First-principles data

Q: What does RPBE give for Au at the coincidence interface of Cu(111) with Ta-terminated trigonal Ta2N(0001) (one solute atom per 0.72 nm², matched at 13:9 surface cells, rotated by 13.9°, Ta2N strained by -1.2% and -1.2%) (remark: not checked against measurements; an idealized interface, with no sites tried inside the Ta2N)?
A: The minimum segregation energy over all sites, relative to a substitutional site in bulk Cu (negative if bound) is -0.22 eV.

Task: estimate the r2SCAN result for P at the Cu(111)/N-terminated wurtzite AlN(000-1) coincidence interface (substituting on the most compressed Cu site, one solute atom per 0.72 nm², matched at 13:9 surface cells, rotated by 13.9°, AlN strained by -2.2% and -2.2%) (remark: not checked against measurements; an idealized interface, with no sites tried inside the AlN; the cell's two interfaces act on each other across the thin layer).
Answer: ΔE_seg (bulk Cu substitutional reference, negative = exothermic segregation) -0.39 eV

Q: What does r2SCAN give for W at the Σ17 (410)[001] symmetric tilt grain boundary in fcc Cu (substituting on the most open Cu site, one solute atom per 0.79 nm²) (remark: this method missed its lab check)?
A: The ΔE_seg (bulk Cu substitutional reference, negative = exothermic segregation) is -0.70 eV.

Task: estimate the r2SCAN+rVV10 result for Ta at the coincidence interface of Cu(111) with two sheets of graphene (one solute atom per 0.66 nm², matched at 12:13 surface cells, rotated by 16.1°, graphene strained by -1.5% and -1.5%) (remark: not checked against measurements; an idealized interface, with no sites tried inside the graphene).
Answer: minimum segregation energy over all sites, relative to a substitutional site in bulk Cu (negative if bound) -0.01 eV

Q: What does RPBE give for rhodium segregated at the Cu(111)∥Ru(0001) coincidence interface (one solute atom per 0.72 nm², matched at 13:12 surface cells, rotated by 16.1°, Ru strained by -2.7% and -2.7%) (remark: not checked against measurements; an idealized interface, with no sites tried inside the Ru)?
A: The minimum segregation energy over all sites, relative to a substitutional site in bulk Cu (negative if bound) is -0.07 eV.